First-principles data

We ran HSE on Co2 Ga2 Sc1 (I4/mmm) (remark: doubtful: it includes the strain energy of another functional's geometry) and found that its ΔEf is -0.1 eV/atom. When Hf4 Se8 Te2 Ti1 (P3m1) is calculated with rev-vdW-DF2, the ΔEf is -1.2 eV/atom. We ran GGA-PBEsol on Al1 Mn1 V2 (P42/mmc) and found that its ΔEf is -0.2 eV/atom. We ran GGA-PBEsol on Ba5 Ga1 (P4/mmm) and found that its ΔEf is -0.1 eV/atom.